With RPBE//rev-vdW-DF2, we obtain for cyclo[CCCHCHCH] adsorbed on Sc/Si-terminated ScSi(010) (axes c < a < b) (remark: the same calculation in rev-vdW-DF2 missed its lab check) an E_f (vs. CH₄(g), H₂(g)) of 6.79 eV. Calculations on multilayer WSe₂ with 5 layers in AbA-CaC-AbA-CaC-AbA registry (site order: bottom to top, uppercase = anion) with HSE06 on r2SCAN+rVV10 geometries (remark: not checked against measurements) yield an E_v(Γ) vs. top-surface vacuum level of -5.261 eV, a layer-projected weight of the valence band maximum (VBM) on layer 1 from the bottom of 5 %, a layer-projected weight of the valence band maximum (VBM) on layer 2 from the bottom of 25 %, a layer-projected weight of the valence band maximum (VBM) on layer 3 from the bottom of 40 %, a layer-projected weight of the valence band maximum (VBM) on layer 4 from the bottom of 25 % and a layer-projected weight of the valence band maximum (VBM) on layer 5 from the bottom of 5 %. Calculations on the reaction NH2* + BuSH → SBu* + NH3 (BuSH = butanethiol) on (101) surface of α-cristobalite SiO₂ at a coverage of 4.9 NH₂ nm⁻² (1.63 nm² supercell, gas pressure 10 Pa) with transition-state theory on rev-vdW-DF2//r2SCAN+rVV10 (remark: this method missed its lab check on sticking probabilities; a higher saddle may lie on the way; the slab has a lower form; the surface is metastable, as it has a lower form) yield an Arrhenius activation energy for reaction from the adsorbed state (250 °C) of 0.99 eV, a log10(k/s⁻¹) from the adsorbed state at 250 °C of 1.2, a base-10 logarithm of the reverse rate coefficient in s⁻¹ at 250 °C of 11.7 and a log10 γ (γ = reaction probability per collision) at 250 °C of -11.3. Calculations on aqueous [Ru(C3H4N2)(OH)(H2O)4]²⁺ (octahedral, doublet, ligand bound by 1 ring N, protonated at ring N; ligand, in any protonation state: pyrazole) with B3LYP-D4/C-PCM with no outer waters yield a harmonic wavenumber of the highest-frequency mode of 3804 cm-1. With r2SCAN+rVV10, we obtain for (1,3-cyclohexadiene)(p-cymene)ruthenium adsorbed on a full inhibitor layer of acetic acid (bound by AcOH + NH2* → C2H3O2* + NH3; 4.3 per nm²) on amorphous Si₃N₄ with surface densities of 4.3 NH₂ and 4.3 NH per nm² (lateral cell area: 1.16 nm²) (remark: not checked against measurements; one patch of a glass that a learned potential made; the slab has a lower form) an E_ads of the molecule (negative = bound) of -0.95 eV. Calculations on an O atom (bonded to 2 Ga and 1 Zn; 3.67 Å from the defect) at an O vacancy (charge +2; the missing O was bonded to 2 In and 1 Zn; nearest metals In at 2.2 Å, Ga at 2.4 Å, Zn at 2.7 Å, Ga at 3.0 Å and In at 3.0 Å) in InGaZnO₄ in the amorphous state with r2SCAN (remark: not checked against measurements; a learned potential made the glass; without the cell's charged background, about 0.2 eV higher per unit of positive charge; with the core hole its sign may differ) yield an O 1s BE shift (initial state only) vs. mean O BE of the defect-free film of 0.20 eV and a defect-induced initial-state shift in the O 1s binding energy of the same atom of -0.27 eV. With RPBE ΔSCF on r2SCAN+rVV10 geometries, we obtain for a C atom (in C2H5; bonded to 2 H and C, and to 3 Ru of the surface; one of 2 alike) of the adsorbed product of the step ZnEt* → Zn* + Et* (earlier: ZnEt2 dissociates at its bond to Et) on adsorbate-free Ru(0001) (surface coverage 0.99 nm⁻²) (remark: its lab check passed, but had no case like this; the product may have lower forms) a C 1s core-level binding energy relative to E_F (calibrated against one experimental peak) of 284.48 eV. With RPBE//rev-vdW-DF2, we obtain for the reaction MoCp(CO)(NO)* → Mo(CO)(NO)* + (Cp)* on Mo(110) (remark: a much lower path may exist; an earlier saddle may be higher; no saddle, and the path may rise further) an energy barrier of the proposed pathway from the adsorbed reactant of 2.42 eV. With TASK, we obtain for a Si dangling bond (backed by three Si, a model of the Pb1 centre) near the interface of SiO2 on Si(001) under 1.5% biaxial compression (Si side of interface 1, d = 1.0 Å) (remark: one site in one model; one charge is only metastable; the same calculation in HSE06 failed its lab check) a thermodynamic charge-state transition energy (+1/0) from the top of the silicon valence band of -0.28 eV. With binary-encounter-Bethe (BEB) theory on Hartree-Fock orbitals with an ωB97M-V threshold, we obtain for gaseous AlCl2(NMe3) (name: dichloro(trimethylamine)aluminium) (remark: not checked against measurements) a peak total electron-impact ionisation cross-section of 19.2 Å² and an electron energy at the ionization cross section maximum of 70 eV. Calculations on a surface Hf atom (bonded to 7 O; 1.6 Å below the adsorbate-free surface's top heavy atom) beside intact adsorbed NMe3 on HfO₂(1̄11) (monoclinic, hydroxylated, 2.3 terminal OH nm⁻² + 2.3 bridging OH nm⁻²) (surface coverage 0.76 nm⁻²) with r2SCAN ΔSCF on r2SCAN+rVV10 geometries (remark: its lab check passed, but had no case like this; less sure for a transition metal in a compound) yield a Hf 4f7/2 binding energy shift relative to the substrate peak of 0.30 eV, an initial-state term of ΔE_B(Hf 4f7/2) relative to the substrate line of 0.18 eV and a final-state contribution to the Hf 4f7/2 core-level shift relative to the substrate peak of 0.12 eV. With rev-vdW-DF2//r2SCAN+rVV10, we obtain for the reaction HfCl4 → HfCl4* (between the inhibitors) at a full inhibitor layer of ethanol (bound by EtOH → C2H5O* + ½ H2; 6.7 per nm²), less one molecule per cell, on clean TiN(100) (lateral cell area: 1.78 nm²) (remark: not checked against measurements; the top may be a constrained point on the way into the layer) a TS energy relative to separated reactants of -0.19 eV and a reaction barrier from the adsorbed state of 0.26 eV.